{"compound": "wurtzite CuI", "space_group": "P63mc", "method": "rSCAN", "computed band gap [eV]": 1.77, "experiment": "CuI (sphalerite, F-43m): band gap 3.06 eV (298 K)"}